Calculated properties

1. monoclinic hafnium(IV) oxide in P21/c, monoclinic, S_O-Lu_Hf complex, charge state +3, 3-fold coordinated O site, C1 symmetry: RPBE at r2SCAN's lattice mean separation of the defect's sulfur atom from 2 neighbouring oxygen atoms 1.605 Å